Crystal, Symmetry, Case, Functional, Remark, Result
MgO, Fm-3m, "B on Mg's site next to Sc on Mg's site, charge +1, Cs symmetry, local vibrational mode: the 3rd highest of 3", RPBE at r²SCAN's lattice, "its lab check passed, but had no case like this", harmonic wavenumber ν̃ 763 cm⁻¹
amorphous InGaZnO4 surface with 6.9 OH groups per nm², -, "band of the O-H stretch of OH bonded to Ga (one mode per cell) at the reacting site after the step O-H* + SiMe3(NMe2) → O-SiMe3* + HNMe2, 1.2 nm² cell", r²SCAN+rVV10, "such values missed their lab check in r2SCAN+rVV10; one small patch, and a learned potential made the glass; the product may have lower forms", band position (harmonic approximation) 3797 cm⁻¹; anharmonic wavenumber estimated from a Morse potential 3611 cm⁻¹; harmonic frequency with H replaced by D 2764 cm⁻¹
hydroxylated (101) face of α-cristobalite SiO2 with 4.9 OH nm⁻² present as single silanols, -, "band of the bend of OH bonded to Si (mixed with the Si-O stretch of OH bonded to Si; the higher in wavenumber of 2 such; one mode per cell) at the reacting site before the step O-HfCl3* + HCOOH → O-HfCl2(O2CH)* + HCl (earlier: HfCl4 binds at O-H and loses Cl as HCl), 1.6 nm² cell", PBEsol, such values missed their lab check in r2SCAN+rVV10, band position (harmonic approximation) 906 cm⁻¹
hydroxylated (-111) surface of monoclinic HfO2 with 2.3 terminal OH/nm² and 2.3 bridging OH/nm², -, "band of the bend of OH bonded to two Hf (the highest in wavenumber of 3 such; one mode per cell) at the reacting site before the step O-H* + O-HfCl3* → (O)2HfCl2* + HCl (earlier: HfCl4 binds at O-H and loses Cl as HCl), 1.3 nm² cell", r²SCAN+rVV10, such values missed their lab check in r2SCAN+rVV10, band position (harmonic approximation) 1093 cm⁻¹; harmonic frequency with H replaced by D 791 cm⁻¹
cubic zinc monoselenide, -, "In-Li pair (In_Zn–Li_Zn), charge 0, Cs symmetry, local vibrational mode: the 3rd highest of 3, mainly a stretch of Se-Li", RPBE at r²SCAN's lattice, -, "ω_harm (64-site cell, 1 k-point) 383 cm⁻¹"
cubic boron monoarsenide, F-43m, "C-Si pair (C_As–Si_B), charge 0, C3v symmetry, local vibrational mode: the 7th highest of 9, 2-fold degenerate, in a phonon gap", r²SCAN, "its lab check passed, but had no case like this", harmonic wavenumber ν̃ 459 cm⁻¹; vibrational frequency in the harmonic approximation with the defect's C labelled as ¹³C rather than ¹²C 457 cm⁻¹; wavenumber ν̃ in the harmonic approximation (Si-30 replacing Si-28 on the defect's Si site) 451 cm⁻¹
p(2×2) buckled-dimer reconstruction of clean Si(100), -, "band of the C-C stretch of CH bonded to two C and Hf (mixed with the rock of CH3 bonded to N; the lower in wavenumber of 2 such; one mode per cell) at the reacting site after the step HfCp(NMe2)3 → Hf(C5H5)(NMe2)2* + NMe2*, 1.2 nm² cell", rev-vdW-DF2, the product may have lower forms, band position (harmonic approximation) 1117 cm⁻¹
bare (110)-oriented W, -, "band of the antisymmetric deformation of CH3 bonded to C (2 modes per cell) at the reacting site after the step EtSH → SEt* + H* (EtSH dissociates at a bond to H), 1.1 nm² cell", PBEsol, such values missed their lab check in r2SCAN+rVV10; the product may have lower forms, mean harmonic wavenumber weighted by IR intensity 1413 cm⁻¹
4H-SiC, P63mc, "Al on Si's site next to a vacancy of C, 4H polytype, charge -2, Cs symmetry, local vibrational mode: the 2nd highest of 3, mostly of atoms other than the defect's Al, in a phonon gap", r²SCAN, "its lab check passed, but had no case like this", harmonic wavenumber ν̃ 674 cm⁻¹
hydroxylated (-111)-oriented monoclinic ZrO2 surface with 4.5 × 10¹⁴ bridging OH/cm², -, "band of the Zr-O stretch of O bonded to Mo and three Zr (mixed with the Mo-O stretch of O bonded to Mo and three Zr; Zr-O stretch of O bonded to Mo and Zr; one mode per cell) at the reacting site after the step O-H* + MoO2Cl2 → O-MoO2Cl* + HCl, 1.3 nm² cell", PBEsol, "such values missed their lab check in r2SCAN+rVV10; the product may have lower forms; less sure, as it couples to atoms that were held", band position (harmonic approximation) 513 cm⁻¹
bare Ru(0001), -, "loss peak (mostly the symmetric C-H stretch of CH2 bonded to C and Zn) in the infrared difference spectrum (after less before, reacting groups only, field normal to the surface, 20 cm-1 line width) of the step ZnEt* → Zn* + Et* (earlier: ZnEt2 dissociates at its bond to Et), 1.0 nm² cell", r²SCAN+rVV10, such values missed their lab check in r2SCAN+rVV10; the product may have lower forms, band position (harmonic approximation) 3010 cm⁻¹
β-phase Si3N4 (0001) surface with areal densities of 6.0 NH2/nm² and 6.0 NH/nm², -, "band of the antisymmetric deformation of CH3 bonded to O (4 modes per cell) at the reacting site after the step N-H* + SiPh(OMe)3 → N-SiPh(OMe)2* + MeOH, 1.5 nm² cell", PBEsol, such values missed their lab check in r2SCAN+rVV10; the product may have lower forms, mean harmonic wavenumber weighted by IR intensity 1419 cm⁻¹
cubic gallium monoarsenide, -, "Be-N pair (Be_Ga–N_As), charge -1, C3v symmetry, local vibrational mode: the 4th highest of 4, 2-fold degenerate", r²SCAN, -, harmonic wavenumber ν̃ 353 cm⁻¹; localised-mode wavenumber in the harmonic approximation for ¹⁵N rather than ¹⁴N on the defect's N site 351 cm⁻¹
cubic yttrium sesquioxide, -, "Ca-Si pair (Ca_Y–Si_Y), charge +1, C1 symmetry, local vibrational mode: the 3rd highest of 4, mainly a stretch of O-Si", RPBE at r²SCAN's lattice, "its lab check passed, but had no case like this", harmonic wavenumber ν̃ 751 cm⁻¹
anatase TiO2(001) bearing 4.7 terminal OH per nm², -, "band of the O-H stretch of weakly hydrogen-bonded OH bonded to Ti (2 modes per cell), 1.3 nm² cell", r²SCAN+rVV10, such values missed their lab check in r2SCAN+rVV10; the real surface's full reconstruction is left out, mean harmonic wavenumber weighted by IR intensity 3582 cm⁻¹; harmonic frequency with H replaced by D 2607 cm⁻¹
ordered Hf0.5Zr0.5O2, Pc, "Al-C pair (Al_Hf–C_O), polar orthorhombic phase, Hf and Zr in alternate (001) planes, charge 0, at a 3-fold site of O, C1 symmetry, local vibrational mode: the highest of 2, shared by the defect's C and Al", r²SCAN, "its lab check passed, but had no case like this", harmonic wavenumber ν̃ 860 cm⁻¹; vibrational frequency in the harmonic approximation with the defect's C labelled as ¹³C rather than ¹²C 842 cm⁻¹
bare (110)-oriented Mo, -, "band of the umbrella of CH3 bonded to Si (one mode per cell) at the reacting site after the step SiHMe3 → SiMe3* + H*, 1.1 nm² cell", PBEsol, such values missed their lab check in r2SCAN+rVV10; the product may have lower forms, band position (harmonic approximation) 1181 cm⁻¹
wurtzite gallium mononitride, P63mc, "Li-Mg pair (Li_Ga–Mg_Ga), charge -1, C1 but nearly Cs symmetry, local vibrational mode: the 2nd highest of 5, in a phonon gap", r²SCAN, "its lab check passed, but had no case like this; a nearby empty level may soften the modes too much", harmonic wavenumber ν̃ 459 cm⁻¹; harmonic frequency with ⁶Li replacing ⁷Li at the defect's Li site 469 cm⁻¹
wurtzite aluminium nitride, -, "Sc-N pair (Sc_Al–N_i), charge +2, C1 but nearly Cs symmetry, local vibrational mode: the only one, mainly a stretch of N-N", r²SCAN, -, harmonic wavenumber ν̃ 1839 cm⁻¹; localised-mode wavenumber in the harmonic approximation for ¹⁵N rather than ¹⁴N on the defect's N site 1808 cm⁻¹; harmonic frequency with ¹⁵N substituted for ¹⁴N at an N site 1.19 Å from the defect N atom 1809 cm⁻¹
wurtzite beryllium monoxide, -, "H-H pair (H_i–H_i), charge 0, C3v symmetry, local vibrational mode: the 2nd highest of 3, mainly a rattling of the whole H2 molecule, 2-fold degenerate", HSE06 at r²SCAN's lattice, -, harmonic wavenumber ν̃ 1514 cm⁻¹
bare (111)-oriented Ir, -, "band of the umbrella of CH3 bonded to Al (one mode per cell) at the reacting site before the step Cl* + AlMe2* → AlMe2Cl (earlier: AlMe2Cl monomer dissociates at its bond to Cl), 1.0 nm² cell", PBEsol, such values missed their lab check in r2SCAN+rVV10, band position (harmonic approximation) 1136 cm⁻¹
"α-Al2O3(0001) (hydroxylated, bridging OH: 15.3 nm⁻²)", -, "band of the bend of CH bonded to two C (the 9th highest in wavenumber of 9 such; one mode per cell) at the reacting site after the step O-H* + SiPh(OMe)3 → O-SiPh(OMe)2* + MeOH, 1.4 nm² cell", rev-vdW-DF2, such values missed their lab check in r2SCAN+rVV10; the product may have lower forms, band position (harmonic approximation) 692 cm⁻¹
cubic gallium monophosphide, -, "Mg-Si pair (Mg_Ga–Si_Ga), charge 0, Cs symmetry, further mode above the host's phonon bands: the 2nd highest of 3, largest on a Mg with 4 P as neighbours", r²SCAN, -, harmonic wavenumber ν̃ 416 cm⁻¹
diamond-cubic germanium, Fd-3m, "S-F pair (S_Ge–F_i), at the measured lattice, charge +1, C3v symmetry, local vibrational mode: the only one, mainly a stretch of Ge-F", RPBE, the cell may be too small, "ω_harm (64-site cell, 1 k-point) 387 cm⁻¹"